First-principles data

r2SCAN+rVV10 run on In₂O₃(111) (bixbyite, clean surface), F atom (bonded to 3 In of the surface) of reacted ClF3 (split into ClF2 (on In and O) and F (on In)), surface coverage 0.56 nm⁻² (remark: other products may be lower) finished: closest F–In contact distance to the surface = 2.26 angstrom, longest F–In bond length to the surface = 2.34 angstrom, z coordinate relative to the highest non-hydrogen atom of the slab without adsorbate = 0.1 angstrom